Simulation summary

DFT (PBEsol) predicts that CdZn2SeTeS in Cm has an average distance from the Cd site to its 4 nearest neighbors of 2.616 Å.